Calculated properties

## baddeleyite (ZrO₂), complex of Si on the Zr site and Sr on the Zr site, charge -1, spin 1/2, about C1 symmetry, nucleus: Zr with 7 O at 2.03 to 2.24 Å, 2.21 Å from the atom with the most spin
PBEsol on HSE06 geometries results
remark: this charge is never the stable one; the isotropic part lacks core polarization
⁹¹Zr anisotropic hyperfine coupling constant b (A∥ = a + 2b): 0.35 MHz